Calculated properties

SnHPO3 (No. 2) by r2SCAN -> modulus of rigidity (G) 5 GPa, elastic modulus (E) 12 GPa
NaSrGaO3 (Cc) by r2SCAN -> modulus of rigidity (G) 26 GPa, elastic modulus (E) 69 GPa
La2Ti3O9 (No. 12) by r2SCAN -> modulus of rigidity (G) 97 GPa, elastic modulus (E) 250 GPa
Pt5AgP (No. 123) by r2SCAN -> modulus of rigidity (G) 57 GPa, elastic modulus (E) 158 GPa